Simulation summary

Q: What does r²SCAN give for the recoil ejection of F from the surface of fluorinated m-HfO2 (001) with bridging F at 7.6 per nm² (outermost F atom held by 2 F-Hf bonds to the surface, recoil direction 50° from the outward normal with random open azimuth, 1.06 nm² cell, 0 K)?
A: The mean F–Hf anchoring bond length, pre-kick is 2.10 Å, the Bader effective charge of the struck fluorine atom before momentum transfer is -0.73 e and the average net atomic charge (Bader) per Hf atom bonded to it before the recoil is applied is 2.65 e.

Task: estimate the r2SCAN with a full core hole result for an O atom (neighbours Ga at 1.89 Å (which has 4 O), Zn at 1.91 Å (4 O), Zn at 1.98 Å (4 O), Zn at 2.08 Å (4 O)) in amorphous Ga-Zn-O with Ga:Zn = 1:5 (defect-free, melt-quenched sample 2, broadened by 1 eV, energy scale aligned to the experimental peak of ZnO) (remark: such values missed their lab check; a learned potential made the glass).
Answer: O K-edge XANES onset energy at σ = 0.25 Mb 532.60 eV, center of mass of the O K-edge XAS spectrum between 528 and 548 eV 539.01 eV, energy position of peak 1 of 3 in the O K-edge X-ray absorption near-edge structure 536.0 eV, photon energy of O K-edge absorption peak 2 of 3 537.6 eV and O K-edge absorption peak energy (3rd of 3 peaks) 546.1 eV

Q: What does r²SCAN give for an O atom (neighbours In at 2.09 Å (which has 5 O), In at 2.15 Å (6 O), In at 2.18 Å (5 O), In at 2.31 Å (6 O); 2.48 Å from the defect) at an O vacancy (charge +2; the missing O was bonded to 4 In; nearest metals In at 2.1 Å, In at 2.3 Å, In at 2.5 Å, In at 2.6 Å and In at 3.3 Å) in amorphous In-Zn-O with In:Zn = 2:1 (remark: not checked against measurements; a learned potential made the glass; without the cell's charged background, about 0.2 eV higher per unit of positive charge; with the core hole its sign may differ)?
A: The initial-state ΔBE(O 1s) vs. the O mean in the defect-free film is 0.22 eV and the change in the atom's initial-state O 1s binding energy on introducing the defect is 0.70 eV.

Task: estimate the HSE06+rVV10 on r2SCAN+rVV10 geometries result for one V adatom on free-standing monolayer 1T-PtSe2 with one Pt vacancy (remark: not checked against measurements; the top is a crossing of two electronic states; a trap on the path costs more to leave; from below, a trap on the path costs more to leave; assumes that the spin changes freely; leaving the opening costs more).
Answer: activation energy for passing through the sheet from above, starting from the landing site 0.22 eV and ΔE‡ for upward passage through the sheet, relative to the landing site on the lower face 1.67 eV

Q: What does TASK give for As replacing Ga near the interface of Al2O3 on As-terminated In0.5Ga0.5As(001) (interface 1 (Al2O3 on the upper As-terminated In0.5Ga0.5As(001) face), 2.3 Å into the In0.5Ga0.5As) (remark: one site in one model; shallow levels aren't counted)?
A: The stable charge state at the VBM of In0.5Ga0.5As is 1 e and the favored charge state under n-type-limit conditions, E_F = E_C of In0.5Ga0.5As is 0.00 e.

Task: estimate the r²SCAN result for F at the [1-10] Σ19 (116) symmetric tilt grain boundary in bcc W (preferred interstitial site, areal solute density 1/0.62 nm⁻²) (remark: this method missed its lab check).
Answer: energy of the segregated solute minus that of the solute on a substitutional site in bulk W -3.92 eV

Q: What does PBEsol on HSE06 geometries give for the C–vacancy complex (C_{Al}–V_{Al}) in alpha-Al2O3 (charge 0, spin 1, about C1 symmetry, nucleus: C with 3 O at 1.28 to 1.29 Å, part of the defect, 6.87 Å from the atom with the most spin) (remark: the ground state is unsure)?
A: The carbon-13 contact hyperfine coupling is -0.07 MHz, the b(¹³C) (where A∥ = a + 2b) is 0.24 MHz and the net unpaired spin inside the atomic Voronoi polyhedron is 0.000 electrons.

Task: estimate the PW6B95-D3(BJ)//ωB97X-D3(BJ) result for the gas-phase oxidative addition IrCl(CO)3 + CH3CH2I → Ir(C2H5)ClI(CO)3 (remark: the same calculation in ωB97M-V missed its lab check on activation energies; backside and radical paths weren't searched).
Answer: enthalpy of activation at 298 K (singlet pathway, from separated reactants) 136.5 kJ/mol

Q: What does HSE06 on r2SCAN+rVV10 geometries give for layered hexagonal phase of GaN containing beryllium at 4.17% and hafnium at 4.17% of the cation sites, constrained to stay flat (zero external stress, random alloy modelled by one Ga44Be2Hf2N48 SQS) (remark: not checked against measurements)?
A: The VBO vs. wurtzite phase, anion-site alignment is 0.54 eV and the ΔE_c relative to wurtzite (anion-aligned) is -0.05 eV.

Task: estimate the rev-vdW-DF2 result for the dissociation of adsorbed COOH into adsorbed CO2 and H on Ir(100).
Answer: transition-state O–H bond length for the bond being broken 1.38 Å, ν_imag of the transition state (magnitude, slab frozen) 1206 1/cm, net Bader charge of the adsorbate at the transition state -0.37 e and ZPVE correction to the forward barrier height -0.21 eV

Q: What does HISS give for an O vacancy with Mg in place of Hf beside it near the interface of monoclinic HfO2(001) on amorphous SiO2 (0.2 Å inside the m-HfO2 layer, measured from interface 1) (remark: one site in one model; a metastable level in HSE06; a nearby site is lower; a lower state of another sort isn't counted; the same calculation in HSE06 missed its lab check)?
A: The E_t − E_V (+1/0, m-HfO2) is 1.39 eV and the E_t − E_V (0/-1, m-HfO2) is 4.83 eV.

Task: estimate the r²SCAN result for a Ga atom (bonded to 5 O; 2.94 Å from the defect) at an O vacancy holding one H (charge +1; as H on metal; the missing O was bonded to 3 Ga; nearest metals Ga at 1.9 Å, Ga at 2.2 Å, Ga at 2.6 Å, Ga at 2.7 Å and Ga at 2.9 Å) in amorphous Ga2O3 (remark: such values missed their lab check; a learned potential made the glass).
Answer: C_Q (e²qQ/h) of ⁷¹Ga 16.9 MHz and asymmetry parameter of the nuclear quadrupole interaction 0.61